Calculated properties

| Formula | Symmetry | System | Functional | Remark | net spin magnetic moment per cell [μB] | Maximum site-projected spin moment [μB] |
|---|---|---|---|---|---|---|
| γ-Ge3N4 | Fd-3m | Ge-site Rh (4-fold site), substitution level 1/12 | r²SCAN+D3(BJ)-ATM | doubtful: the moment doesn't fit the electron count, so bands are partly filled on this k-mesh | 0.833 | 0.479 |
| ordered Cd0.75Hg0.25S | P1 | S-site Bi (site 8 of 8), substitution level 1/16 | BEEF-vdW | doubtful | 0.335 | 0.081 |